First-principles data

compound & space group & system & theory & remark & result \\
\hline
vacancy-ordered double perovskite Cs$_2$SnCl$_6$ & - & +1% (001) biaxial strain & PBE & - & energy relative to the unstrained cell 0.131 meV/atom; mean in-plane stress, positive in tension 0.131 GPa \\
Si$_6$GeSn$_5$ & P3m1 & - & GFN1-xTB (tight binding) & without LO-TO splitting & highest zone-center phonon frequency 437 cm-1 \\
LiC & Immm & -1.5% biaxial strain in the (100) plane & LDA & doubtful & hole mass (harmonic mean over directions) 1.743 m_e \\
Cs2NiF4 & I4/mmm & - & r2SCAN & - & net magnetic moment 0.0 μB/atom \\
Fe2GeSi & P-6m2 & - & MACE-MPA-0 (machine-learned potential) & - & volume 14 Å³/atom \\
Ba$_2$PbWO$_6$ & I4/m & keeping the Ba$_2$CaWO$_6$ lattice & r2SCAN & - & mean distance to the nearest neighbour 2.099 Å; mean distance from the Pb site to its 6 nearest neighbours 2.388 Å \\
TiMoN$_2$ & P$\bar{6}$ & +1.5% (0001) biaxial strain & PBEsol & - & density of states within about 0.4 eV of the Fermi level 0.186 states/eV per atom; energy relative to the unstrained cell 9.118 meV/atom; mean in-plane stress, positive in tension 9.583 GPa \\
Lu$_2$IrCoC$_2$ & Pmmm & - & MACE-MPA-0 (machine-learned potential) & - & formation energy -0.5 eV/atom \\
Gd$_3$Cu$_4$Ga$_7$ & C2/m & - & PBE+U & - & formation energy -0.5 eV/atom \\
In$_3$Ga$_2$AlP$_6$ & P3m1 & biaxially strained by +2.4% in the (0001) plane, cell otherwise fixed & HSE06@PBE & - & computed smallest direct gap 1.309 eV \\
TiVCo$_2$Si$_2$ & P2$_1$/m & biaxially strained by +2% in the (001) plane, cell otherwise fixed & LDA & - & mean distance to the nearest neighbour 2.351 Å; shortest distance from Co to its first shell of neighbours 2.245 Å; longest distance from Co to its first shell of neighbours 2.315 Å \\
WTaGeSi$_3$ & Cm & - & PET-MAD-S 1.6 (machine-learned potential) & - & formation energy -0.2 eV/atom \\